{"formula": "TiIn2", "sg": "Cmmm", "xc": "SevenNet-0 (machine-learned potential)", "atomic volume [A^3/atom]": 20.8}
{"formula": "Sc₂O", "sg": "P3̄m1, trigonal", "case": "(112̄0) slab, 8.0 Å film", "xc": "vdW-DF3-opt1", "theoretical band gap Eg [eV]": 0.00}
{"formula": "Fe3Si", "sg": "P63/mmc", "case": "(0001) surface, 6.1 Å film", "xc": "vdW-DF-C09", "workfunction [eV]": 4.94}
{"formula": "W₂Ir₉Pt", "sg": "P4/mmm, tetragonal", "case": "neutral vacancy on the Ir sublattice (site 4 of 4), 48-atom cell, from the pure elements", "xc": "PET-OMat-S (machine-learned potential)", "formation energy E_f [eV]": 2.19}
{"formula": "MgV₂O₆", "sg": "C2/m, monoclinic", "case": "neutral vacancy on the Mg sublattice, 54-atom cell, from the pure elements", "xc": "DFT-LDA", "remark": "doubtful: it includes the strain energy of another functional's geometry", "formation energy E_f [eV]": 9.92}
{"formula": "InB3N4", "sg": "P3m1", "case": "(11-20) surface, 6.9 Å film", "xc": "r²SCAN", "electron affinity [eV]": 4.62}
{"formula": "TiSnS₄", "sg": "P3m1, trigonal", "case": "neutral vacancy on the Sn sublattice (site 1 of 2), 36-atom cell", "xc": "rev-vdW-DF2", "remark": "doubtful: the moment doesn't fit the electron count, so bands are partly filled on this k-mesh", "net μ_spin per cell [Bohr magnetons]": 0.750, "largest on-site spin moment [Bohr magnetons]": 0.090}
{"formula": "1T'-TaTe₂", "sg": "C2/m, monoclinic", "xc": "M06-SX", "average DOS within approximately ±0.4 eV of the Fermi level [states/eV per atom]": 0.253}